Computed values

r2SCAN+rVV10 gives cubic HfO2(110) grown on CsS(101), fit 2 a work of separation of 1.06 J/m², a shortest distance across of 2.80 Å and an interface dipole of 2.82 eV.